First-principles data

CuGaS2 (space group Cc)
functional: PET-OMAD-S (machine-learned potential)
shear modulus (VRH average): 34.09 GPa
isotropic Young's modulus in the Voigt–Reuss–Hill (VRH) scheme: 89.99 GPa
Poisson's ratio (Voigt–Reuss–Hill average): 0.320
polycrystalline longitudinal sound velocity: 5.356 km/s
S-wave velocity of the polycrystalline material: 2.757 km/s
θD from elastic constants: 349.0 K
measured: CuGaS2 (I-42d): Debye temperature 356 K (T to 0 K limit)